First-principles data

* amorphous InGaZnO4 with OH (rearranged, 1.7 HCl adsorbed per nm²), 1.16 nm² cell: r²SCAN+rVV10 (remark: a rebuilt layer, which a real surface needn't reach; from a provisional projection; one patch of a glass that a learned potential made) average H–O ICOHP of added H bonded to 1 O -8.99 eV, mean hydrogen–oxygen bond order (ICOBI) for added hydrogen bound to 1 O 0.70
* hydroxylated anatase TiO2(001) with 4.7 × 10¹⁴ terminal OH cm⁻² and 4.7 × 10¹⁴ adsorbed HF cm⁻², 1.28 nm² cell: r²SCAN+rVV10 (remark: a rebuilt layer, which a real surface needn't reach; from a provisional projection) average H–O ICOHP of added H bonded to 1 O -9.11 eV, mean hydrogen–oxygen bond order (ICOBI) for added hydrogen bound to 1 O 0.74
* initially bare (100)-oriented MgO after a surface uptake of 0.7 × 10¹⁴ HCl/cm², 1.41 nm² cell: r²SCAN+rVV10 (remark: from a provisional projection) average H–O ICOHP of added H bonded to 1 O -8.71 eV, mean hydrogen–oxygen bond order (ICOBI) for added hydrogen bound to 1 O 0.67
* initially clean, siloxane-terminated α-quartz SiO2(0001) surface after adsorption of 4.9 HBr molecules per nm², 1.44 nm² cell: r²SCAN+rVV10 (remark: a rebuilt layer, which a real surface needn't reach; from a provisional projection) average H–O ICOHP of added H bonded to 1 O -9.03 eV, mean hydrogen–oxygen bond order (ICOBI) for added hydrogen bound to 1 O 0.75
* originally adsorbate-free amorphous Al2O3 following an uptake of 7.2 HCl per nm², 1.11 nm² cell: r²SCAN+rVV10 (remark: a rebuilt layer, which a real surface needn't reach; from a provisional projection; one patch of a glass that a learned potential made) average H–O ICOHP of added H bonded to 1 O -8.92 eV, mean hydrogen–oxygen bond order (ICOBI) for added hydrogen bound to 1 O 0.73
* fluorinated monoclinic HfO2(001), with 7.6 bridging F per nm², after adsorbing 3.8 HF per nm², 1.05 nm² cell: r²SCAN+rVV10 (remark: from a provisional projection; the starting surface has a lower form) average H–O ICOHP of added H bonded to 1 O -9.22 eV, mean hydrogen–oxygen bond order (ICOBI) for added hydrogen bound to 1 O 0.75
* hydroxylated β-Ga2O3(010) (5.8 terminal and 5.8 bridging OH/nm²) after adsorption of 1.5 HCl/nm², 1.37 nm² cell: r²SCAN+rVV10 (remark: from a provisional projection) average H–O ICOHP of added H bonded to 1 O -9.21 eV, mean hydrogen–oxygen bond order (ICOBI) for added hydrogen bound to 1 O 0.76
* (0001) surface of GaN, three quarters of its topmost gallium atoms capped by OH and the remainder by H2O, following adsorption of 1.9 HF per square nanometer, 1.05 nm² cell: r²SCAN+rVV10 (remark: from a provisional projection; the polar slab has an unscreened field; the starting surface has a lower form) average H–O ICOHP of added H bonded to 1 O -8.19 eV, mean hydrogen–oxygen bond order (ICOBI) for added hydrogen bound to 1 O 0.63